Simulation summary

* Si dangling bond (backed by three O) with added SH near the interface of nitrided SiO2 on Si(001), in the amorphous SiO2, 5.9 Å away from interface 1: r²SCAN (remark: one site in one model; this method missed its lab check) S-H bond length, charge state 0 1.335 Å, harmonic S-H bond-stretching frequency, q = 0 2735 cm⁻¹, S-H stretching-mode wavenumber including anharmonicity, charge state 0 2639 cm⁻¹, harmonic S–deuterium stretch wavenumber, q = 0 1964 cm⁻¹, anharmonically corrected S-D stretch wavenumber for charge state 0 1914 cm⁻¹
* a Ga dangling bond (backed by three N) with added SH near the interface of Si3N4 on the polar faces of GaN, 0.6 Å into the GaN from interface 1, the Ga face, (0001), of GaN against Si3N4: r²SCAN (remark: one site in one model; the passivant also bonds to other atoms; the defect moves or rebonds away from this site; its depth differs with its charge; this method missed its lab check) S-H bond length, charge state 0 1.373 Å, harmonic S-H bond-stretching frequency, q = 0 2241 cm⁻¹, S-H stretching-mode wavenumber including anharmonicity, charge state 0 2015 cm⁻¹, harmonic S–deuterium stretch wavenumber, q = 0 1609 cm⁻¹, anharmonically corrected S-D stretch wavenumber for charge state 0 1495 cm⁻¹
* Si dangling bond with N, N, O back bonds plus an extra SH, near the interface of Si4O5N2 and Si(001), in the amorphous Si4O5N2, 4.1 Å away from interface 1: r²SCAN (remark: one site in one model; this method missed its lab check) S-H bond length, charge state 0 1.332 Å, harmonic S-H bond-stretching frequency, q = 0 2698 cm⁻¹, S-H stretching-mode wavenumber including anharmonicity, charge state 0 2564 cm⁻¹, harmonic S–deuterium stretch wavenumber, q = 0 1938 cm⁻¹, anharmonically corrected S-D stretch wavenumber for charge state 0 1869 cm⁻¹
* a C dangling bond (backed by three Si) with added SH near the interface of SiO2 on the polar faces of 4H-SiC, 1.0 Å into the 4H-SiC from interface 2, the C face, (000-1), of 4H-SiC against SiO2: r²SCAN (remark: one site in one model; its depth differs with its charge; this method missed its lab check) S-H bond length, charge state 0 1.340 Å, harmonic S-H bond-stretching frequency, q = 0 2635 cm⁻¹, S-H stretching-mode wavenumber including anharmonicity, charge state 0 2514 cm⁻¹, harmonic S–deuterium stretch wavenumber, q = 0 1892 cm⁻¹, anharmonically corrected S-D stretch wavenumber for charge state 0 1830 cm⁻¹